When Hg3Ca in #221 is calculated with r2SCAN, for the best-conducting or the mean polarisation, the lowest plasmon energy ħω_p (highest-conductivity or averaged polarization) is 6.64 eV.

We ran DFT (r2SCAN) on SnInPd in #62 and found that its atomic volume is 22.1 Å3/atom.

When Zn7Ru4Y3 in #71 is calculated with DFT (r2SCAN), the Fermi speed is 3.60 10⁵ m/s.

When tetragonal Pb2CsBr5 in #140 is calculated with r2SCAN, of the electrons alone, at long wavelengths, the n_max − n_min is 0.274 and the refraction index is 2.107.

When AlWO4 in C2/m is calculated with r2SCAN+rVV10, the ΔE_f is -2.76 eV per atom.

When Ga2BaAs2O7 in #148 is calculated with hybrid DFT (HSE06), the theoretical band gap is 5.46 eV.

We ran hybrid DFT (HSE06) on Zn3Li4Na3Cl13 in #173 and found that its theoretical minimum direct band gap is 5.92 eV.

We ran DFT (r2SCAN) on CaCo2PtO6 in Cmcm and found that its ε_s is 9.1.